Simulation summary

RPBE predicts that Cu diffusion along the Σ9 (221)[11̄0] STGB in fcc Au (remark: the same calculation in r2SCAN missed its lab check; may depend on the cell's width) has a Cu interstitial(cy) migration barrier along [114̄] of 0.77 eV.